With r2SCAN meta-GGA, we obtain for a Ga atom (bonded to 4 O at 1.82 to 1.90 Å) in low-density amorphous structure of InGaZnO4 at 5.24 grams per cubic centimetre (quenched sample no. 7, free of defects) (remark: such values missed their lab check; a learned potential made the glass) a ⁷¹Ga quadrupole coupling constant (C_Q) of 20.0 MHz and a quadrupole asymmetry parameter η of 0.66.